{"compound": "Ge vacancy near the SiO2/Si0.5Ge0.5(001) interface (Si0.5Ge0.5 strained to Si)", "system": "z = 9.1 Å into Si0.5Ge0.5, with z = 0 at interface 2, site surrounded by 2 Ge and 2 Si nearest neighbours", "method": "HSE06", "remark": "one site in one model; a nearby site is lower; a lower state of another sort isn't counted; not converged with the cell's size; this method missed its lab check; includes rebonding", "vertical transition level relative to the valence band maximum of Si0.5Ge0.5, q = -1 → -2 [eV]": 0.70, "Franck-Condon shift in the final state of the -1 → -2 charge transition [eV]": 0.19, "vertical transition level relative to the valence band maximum of Si0.5Ge0.5, q = -2 → -1 [eV]": 0.14, "Franck-Condon shift in the final state of the -2 → -1 charge transition [eV]": 0.36, "total mass-weighted displacement, -1/-2 [amu^½ Å]": 9.4}